First-principles data

Task: estimate the r2SCAN+rVV10 result for CaSb2Te4 [R-3m, no. 166].
Answer: bulk modulus 32 GPa

Q: What does HSE06 give for NiPdO3 [Imm2, no. 44]?
A: The calculated min. direct gap is 1.14 eV.

Task: estimate the r2SCAN result for AuInAl [P4/nmm, no. 129].
Answer: single-crystal elastic constant C11 141 GPa, single-crystal elastic constant C12 64.4 GPa, single-crystal elastic constant C13 79.1 GPa, single-crystal elastic constant C33 127 GPa, single-crystal elastic constant C44 42.7 GPa and single-crystal elastic constant C66 28.6 GPa

Q: What does r2SCAN+rVV10 give for BaAgP [P63/mmc, no. 194]?
A: The valence-band separation Ev1 − Ev2 is 0.00 eV.

Q: What does r2SCAN give for HfGe2O6 [C2/c]?
A: The mh* (∥ c) is 1.9 m_e and the effective hole mass parallel to b is 3.3 m_e.

Task: estimate the r2SCAN result for Rb3Pb2SnCl9 [P-3m1, no. 164].
Answer: r2SCAN band gap without spin-orbit coupling 1.80 eV

Task: estimate the r2SCAN result for VW2B4 [Immm].
Answer: bulk modulus 327 GPa

Q: What does r2SCAN+U give for La2CoFeO6 [R-3]?
A: The bulk modulus is 179 GPa.